Calculated properties

r²SCAN ΔSCF on r²SCAN+rVV10 geometries predicts that an N atom (in C9H24N3Zr; bonded to 2 C and Zr; accepting an H bond from O; one of 3 alike) of the adsorbed product of the step O-H* + Zr(NEtMe)4 → O-Zr(NEtMe)3* + HNEtMe on hydroxylated (0001) surface of α-Al2O3 with a bridging OH density of 15.3 nm⁻² (coverage 0.73 per nm²) (remark: its lab check passed, but had no case like this; the product may have lower forms) has a core-level N 1s binding energy (from the vacuum level of the adsorbate-free surface, calibrated to one measured line) of 401.25 eV.